DFT results

## GeSb<sub>2</sub>Se<sub>2</sub>Te<sub>2</sub> (space group R3m, no. 160)
rVV10 results
orientationally averaged effective hole mass (harmonic average): 0.173 m_0
modulus of rigidity (Hill average): 22.00 GPa
Hill-averaged Young's modulus: 55.45 GPa
c<sub>11</sub>: 77.60 GPa
c<sub>12</sub>: 23.56 GPa

## MoSSe (space group P63mc), sheet, 1 layer
LDA (VWN) results
orientationally averaged effective hole mass (harmonic average): 0.670 m_0

## AgBP<sub>2</sub>S<sub>6</sub> (space group C2, no. 5)
r2SCAN+rVV10 results
orientationally averaged effective hole mass (harmonic average): 0.915 m_0

## 3R-molybdenum disulfide (space group R3m, no. 160), atomically thin sheet, 3-layer stack
DFT (LDA) results
orientationally averaged effective hole mass (harmonic average): 0.716 m_0

## magnesium germanium nitride (space group R3m, no. 160)
DFT-PBE results
remark: doubtful: the gap is so narrow that the bands may be inverted
orientationally averaged effective hole mass (harmonic average): 0.375 m_0

## Sn<sub>2</sub>SiGeO<sub>8</sub> (space group Immm, no. 71)
DFT-PBE results
orientationally averaged effective hole mass (harmonic average): 1.350 m_0

## ZrPI (space group P3m1), sheet, 2 layers
AM05 results
orientationally averaged effective hole mass (harmonic average): 0.363 m_0

## Mg2SnSiN4 (space group I-4)
DFT-PBEsol results
orientationally averaged effective hole mass (harmonic average): 1.062 m_0
modulus of rigidity (Hill average): 76.65 GPa
Hill-averaged Young's modulus: 196.9 GPa
c<sub>11</sub>: 226.7 GPa
c<sub>12</sub>: 103.3 GPa

## TiZrPbSnO<sub>6</sub> (space group Pmm2, no. 25)
LDA+U results
remark: doubtful: it relaxed to a cell whose proportions differ from the given one's by over 8%
orientationally averaged effective hole mass (harmonic average): 0.462 m_0
ΔH<sub>mix</sub> relative to Pb<sub>2</sub>ZrTiO<sub>6</sub> (P4mm) and Sn<sub>2</sub>ZrTiO<sub>6</sub> (P4mm): 0.838 meV per atom

## MgSn5O6 (space group Pm), sheet, 1 layer
DFT (LDA) results
remark: doubtful
orientationally averaged effective hole mass (harmonic average): 4.642 m_0

## Sn2SSe (space group Amm2), sheet, 3 layers
r2SCAN+rVV10 results
remark: doubtful
orientationally averaged effective hole mass (harmonic average): 0.120 m_0

## GaInSSe (space group R3m, no. 160)
r2SCAN+D4 results
orientationally averaged effective hole mass (harmonic average): 0.308 m_0